{"compound": "GeSi₆C", "space_group": "Cm", "method": "GFN1-xTB (tight binding)", "volume [Å³ per atom]": 19}
{"compound": "Sn₃Ge₂Pb₉", "space_group": "R3m", "method": "DFT-PBE", "energy of formation [eV per atom]": 0.2}
{"compound": "Fe₂CoPd", "space_group": "P4/mmm", "method": "DFT (LDA)", "net moment [μB per atom]": 1.9}
{"compound": "YIn₂N₃", "space_group": "P-3m1", "method": "rSCAN", "remark": "doubtful", "hole mass (harmonic mean over directions) [m_e]": 0.661}
{"compound": "delafossite ScAgO₂", "space_group": "R-3m", "method": "optB88-vdW", "bulk modulus [GPa]": 129}
{"compound": "Sc₃InAl₃N₇", "space_group": "I4mm", "system": "under +4.5% shear between [110] and [001]", "method": "DFT-PBEsol", "mean distance to the nearest neighbour [Å]": 2.045, "shortest distance from In to its first shell of neighbours [Å]": 2.191, "longest distance from In to its first shell of neighbours [Å]": 2.400}
{"compound": "TaCrN₂", "space_group": "P-6", "method": "r2SCAN+rVV10", "net moment [μB per atom]": 0.3}
{"compound": "BaCuP", "space_group": "P6₃/mmc", "method": "PET-OMAD-S (machine-learned potential)", "volume [Å³ per atom]": 23}
{"compound": "Tl3ClBr2", "space_group": "P-6m2", "system": "-2.4% biaxial strain in the (0001) plane", "method": "DFT-PBE", "remark": "without LO-TO splitting", "top optical phonon [cm⁻¹]": 138}
{"compound": "CoNiCu₂", "space_group": "Imm2", "method": "SevenNet-0 (machine-learned potential)", "bulk modulus [GPa]": 155}
{"compound": "CdMgSSe", "space_group": "P3m1", "method": "vdW-DF", "volume [Å³ per atom]": 27}
{"compound": "GeSi₃O₈", "space_group": "C2", "system": "under biaxial strain of -1% in the (001) plane", "method": "DFT-PBEsol", "mean electron mass [electron masses]": 0.61}
{"compound": "HfZrO4", "space_group": "P-4m2", "system": "-1.6% uniaxial strain along [110]", "method": "DFT-PBE", "calculated band gap [eV]": 4.3}
{"compound": "rock-salt magnesium sulfide", "space_group": "Fm-3m", "method": "RPBE", "hole mass (harmonic mean over directions) [m_e]": 0.531}
{"compound": "In2GaAlSb4", "space_group": "Cm", "method": "DFT-r2SCAN", "hole mass (harmonic mean over directions) [m_e]": 0.068}
{"compound": "AlB₃N₃P", "space_group": "P3m1", "method": "PBE+D3(BJ)", "lattice constant a [Å]": 2.862, "lattice constant c [Å]": 12.33, "density [g/cm³]": 2.514, "mean distance to the nearest neighbour [Å]": 1.675}